Calculated properties

[DFT (PBEsol)] Si(001)-(2×1):H surface, band of the Ge-H stretch of GeH bonded to B, Ge and two Si (one mode per cell) at the reacting site after the step BH3(g) + H* → BH2* + H2(g) (at a surface Ge atom next to Ge), cell covering 2.4 square nanometres (remark: not checked against measurements; the product may have lower forms): surface-normal component of the infrared intensity per cell = 11 km/mol
[rev-vdW-DF2] α-cristobalite SiO2(101) surface with 4.9 single silanol groups per nm², band of the Si-O stretch of O bonded to Hf and Si (mixed with the Hf-O stretch of O bonded to Hf and Si; motion of the slab's own bonds; one mode per cell) at the reacting site after the step O-H* + HfCp(NMe2)3 → O-Hf(C5H5)(NMe2)2* + HNMe2, cell covering 1.6 square nanometres (remark: not checked against measurements; the product may have lower forms): surface-normal component of the infrared intensity per cell = 360 km/mol
[rev-vdW-DF2] β-Si3N4(0001) with surface densities of 6.0 nm⁻² for NH2 and 6.0 nm⁻² for NH, band of the N-H stretch of hydrogen-bonded NH bonded to two Si (the lower in wavenumber of 2 such; one mode per cell) at the reacting site after the step N-H* + SiH2I2 → N-SiH2I* + HI, cell covering 1.5 square nanometres (remark: not checked against measurements; the product may have lower forms): surface-normal component of the infrared intensity per cell = 84 km/mol